Simulation summary

Si (#227), ordered alloy with Se substituting for 1 of 16 Si atoms, neutral Si15Se cell of symmetry F-43m, in shear on (111) along [11-2], other stresses relaxed
functional: DFT (r2SCAN)
shear-induced dilatation at 21% shear strain: -1.7 %
shear-induced dilatation at 24.5% shear strain: -2.3 %
shear-induced dilatation at 28% shear strain: -3.0 %
shear-induced dilatation at 31.5% shear strain: -3.7 %
shear-induced dilatation at 35% shear strain: -4.5 %
shear-induced dilatation at 36.8% shear strain: -4.9 %

CoSi2 (Fm-3m), fluorite-type structure, in uniaxial strain normal to (100), lateral lattice held
functional: DFT (r2SCAN)
remark: run without spin, though a magnetic state lies lower at the highest stress
volume strain εV in tension at ε = 1.2%: 1.2 %
volume strain εV in tension at ε = 3%: 3.0 %
volume strain εV in tension at ε = 6%: 6.0 %
volume strain εV in tension at ε = 9%: 9.0 %
volume strain εV in tension at ε = 12%: 12.0 %
volume strain εV in tension at ε = 15%: 15.0 %